First-principles data

substitutional carbon on the silicon site in the vicinity of the polar-face 4H-SiC/SiO$_2$ interface (d = 1.4 Å into 4H-SiC, interface 2: SiO$_2$/C-face 4H-SiC(000-1)) was studied in HISS (remark: one site in one model; one charge is only metastable; the same calculation in HSE06 missed its lab check), where its transition level above valence band of 4H-SiC (0/-1) equals 3.95 eV.